Simulation summary

| compound | functional | ideal work of separation (W$_{sep}$) [J m-2] | minimum distance across the interface d$_{min}$ [angstrom] | dipole potential step across the interface [eV] |
|---|---|---|---|---|
| InN (10$\bar{1}$0)/ZnGa$_{2}$O$_{4}$ (111), coincidence cell 2 | r²SCAN+rVV10 | 2.41 | 1.91 | 1.32 |